{"formula": "aluminium nitride", "case": "boron substitutional on aluminum next to an aluminum monovacancy, charge 0, spin 3/2, about C1 symmetry, nucleus: N with 1 B at 1.59 Å and 2 Al at 1.93 to 1.94 Å, with the most spin", "xc": "HSE06", "¹⁴N isotropic hyperfine coupling constant [MHz]": 9.92, "¹⁴N anisotropic hyperfine constant b (A∥ = a + 2b) [MHz]": 12.3, "¹⁴N nuclear quadrupole coupling constant [MHz]": 4.42, "quadrupole asymmetry parameter": 0.49, "Voronoi atomic spin population ρ [electrons]": 0.785, "s-projected spin magnetization within the atom's PAW sphere [electrons]": 0.021}
{"formula": "Si2N2O", "sg": "Cmc21", "case": "Fe on Si's site, charge -1, spin 5/2, about C1 symmetry, nucleus: N with 2 Si at 1.67 to 1.68 Å and 1 Fe at 1.89 Å, 1.89 Å from the atom with the most spin", "xc": "r2SCAN on HSE06 geometries", "remark": "in a test radical the isotropic part was over 25% off the all-electron value", "¹⁴N isotropic hyperfine coupling constant [MHz]": 5.32, "¹⁴N anisotropic hyperfine constant b (A∥ = a + 2b) [MHz]": -0.90}
{"formula": "β-trisilicon tetranitride", "sg": "P63/m, No. 176", "case": "hydrogen interstitial next to the hydrogen interstitial, charge -1, spin 1/2, about Cs symmetry, nucleus: N with 3 Si at 1.71 to 1.75 Å, 1.75 Å from the atom with the most spin, mean of 2 alike, the higher in isotropic coupling's size of 2 such", "xc": "PBEsol on HSE06 geometries", "remark": "this charge is never the stable one", "¹⁴N isotropic hyperfine coupling constant [MHz]": 39.2, "¹⁴N anisotropic hyperfine constant b (A∥ = a + 2b) [MHz]": 1.21, "¹⁴N nuclear quadrupole coupling constant [MHz]": -2.01, "Voronoi atomic spin population ρ [electrons]": 0.055}
{"formula": "zincblende boron nitride", "case": "boron monovacancy next to a nitrogen monovacancy, charge +2, spin 1, about C3v symmetry, nucleus: N with 4 B at 1.56 to 1.58 Å, 2.47 Å from the atom with the most spin, mean of 6 alike", "xc": "DD-PBE0 on HSE06 geometries", "¹⁴N isotropic hyperfine coupling constant [MHz]": 2.86, "¹⁴N anisotropic hyperfine constant b (A∥ = a + 2b) [MHz]": 1.14, "¹⁴N nuclear quadrupole coupling constant [MHz]": 0.28, "Voronoi atomic spin population ρ [electrons]": 0.035}
{"formula": "gallium mononitride", "case": "nitrogen monovacancy next to the hydrogen interstitial, charge +1, spin 1/2, about Cs symmetry, nucleus: N with 4 Ga at 1.90 to 1.95 Å, 4.76 Å from the atom with the most spin", "xc": "PBEsol on HSE06 geometries", "remark": "this charge is never the stable one", "¹⁴N isotropic hyperfine coupling constant [MHz]": 9.09, "¹⁴N anisotropic hyperfine constant b (A∥ = a + 2b) [MHz]": 1.35, "¹⁴N nuclear quadrupole coupling constant [MHz]": 0.20, "Voronoi atomic spin population ρ [electrons]": 0.028}